Simulation summary

* (101) face of alpha-cristobalite SiO₂ carrying 4.9 hydroxyls per square nanometre as single silanols, surface O atom (bonded to H, and to C of the adsorbate; accepting an H bond from O, donating an H bond to O; 0.5 Å above the adsorbate-free surface's top heavy atom) beside reacted CF2 (turned into CHF2O (with OH from the slab, on Si)), coverage 0.61 per nm²: HSE06 ΔSCF on r2SCAN+rVV10 geometries (remark: its lab check passed, but had no case like this; other products may be lower) O 1s XPS peak position on a binding-energy scale zeroed at the adsorbate-free surface's vacuum level and calibrated with one measured line 539.07 eV, O 1s binding energy shift relative to the substrate peak 1.12 eV
* gaseous MgH2⁺, doublet, in loosely held pieces, cation of: magnesium dihydride: ωB97X-D3(BJ) harmonic vibrational frequency of mode 1 of 3 (ascending order) 337 cm^-1, harmonic vibrational frequency of mode 2 of 3 (ascending order) 502 cm^-1, harmonic vibrational frequency of mode 3 of 3 (ascending order) 4277 cm^-1
* amorphous oxide of In and Zn in the atomic ratio 5:1, H atom (neighbours Zn at 1.70 Å (which has 4 O), In at 2.41 Å (4 O); nearest O at 2.34 and 2.62 Å) at an O vacancy holding two H (charge +1; as two H on metals; the missing O was bonded to 3 In; nearest metals In at 2.1 Å, In at 2.1 Å, In at 2.2 Å, Zn at 3.3 Å and Zn at 3.4 Å): HSE06 on r2SCAN geometries (remark: a learned potential made the glass; the structure isn't a minimum in HSE06; this form is never the stable one in HSE06) local s spin magnetization inside the PAW sphere 0.214 electrons
* the gas-phase dissociative ionization e⁻ + BCl3(SMe2) → BCl2(SMe2) + Cl⁺ + 2 e⁻: r2SCAN-D4//ωB97X-D3(BJ) (remark: not checked against measurements) 0 K thermochemical limit for the reaction 17.55 eV